Simulation summary

r2SCAN+rVV10 predicts that a gain peak (mostly the umbrella of CH3 bonded to Si) in the infrared difference spectrum (after less before, reacting groups only, field normal to the surface, 20 cm-1 line width) of the step O-H* + SiMe3(NMe2) → O-SiMe3* + HNMe2 on α-quartz SiO<sub>2</sub>(10-10) with 7.6 vicinal silanols per nm² (1.3 nm² surface cell) (remark: such values missed their lab check in r2SCAN+rVV10; the product may have lower forms) has a vibrational frequency in the harmonic approximation of 1277 cm-1.